Simulation summary

Sb<sub>2</sub>B<sub>9</sub>N<sub>9</sub> (space group P321) by r2SCAN+rVV10 → D<sub>calc</sub> 3.14 g/cm3, formation energy ΔE<sub>cp</sub> relative to the most competing phases 22 meV atom⁻¹, cohesive energy per atom 6.52 eV per atom
Mn<sub>2</sub>TiTcO<sub>6</sub> (space group Pc) by r2SCAN+U → formation energy per atom -2.3 eV per atom
iron antimonate (space group I4<sub>1</sub>md) by r2SCAN+U+rVV10 → formation energy per atom -1.7 eV per atom
Ca<sub>2</sub>MoO<sub>4</sub> (space group Pbca), u: 2.7, j: 0.26, bands: r2scan, kelvin: 600 by r2SCAN+DMFT on the frontier bands at 600 K with U = 2.7 eV and J = 0.26 eV, paramagnetic → screened local moment along a single axis in paramagnetic frontier-band DMFT 1.9 μB
CuAgC (space group P3) by r²SCAN → atomic volume 13 Å³/atom
Cs<sub>2</sub>BeMoO<sub>4</sub> (space group I-4) by r²SCAN → computed band gap E<sub>g</sub> 1.0 eV
InWO<sub>3</sub> (space group P-1) by r²SCAN → formation energy per atom -1.8 eV per atom
La<sub>3</sub>MoS<sub>6</sub> (space group Pmc2<sub>1</sub>) by r2SCAN+rVV10 → atomic volume 23 Å³/atom
CaTaWC (space group C2/m) by r²SCAN → net magnetization 0.0 Bohr magnetons per atom
bromine pentafluoride (space group P2<sub>1</sub>/c) by r2SCAN+rVV10 → K<sub>0</sub> 14 GPa
Zn<sub>2</sub>Ni<sub>2</sub>O<sub>5</sub> (space group C2/m) by r2SCAN+U (remark: the magnetic order is undecided) → net magnetization 0.2 Bohr magnetons per atom
KAl<sub>23</sub>O<sub>34</sub> (space group Cm) by HSE → computed band gap E<sub>g</sub> 3.2 eV
germanium nitride (space group Fddd) by r²SCAN → formation energy per atom 0.0 eV per atom; vs experiment: Ge3N4 (phase not stated): formation enthalpy -0.0967 eV/atom (298 K)
CaIrO<sub>3</sub>F (space group Pca2<sub>1</sub>) by r²SCAN → computed band gap E<sub>g</sub> 0.5 eV
Fe<sub>3</sub>RhGe<sub>4</sub> (space group R3) by r²SCAN → D<sub>calc</sub> 8.69 g/cm3, formation energy ΔE<sub>cp</sub> relative to the most competing phases 140 meV atom⁻¹, cohesive energy per atom 4.41 eV per atom, DOS(E<sub>F</sub>) 0.41 per eV per atom
BiV3O6 (space group P212121) by r2SCAN+U+rVV10 → formation energy per atom -2.2 eV per atom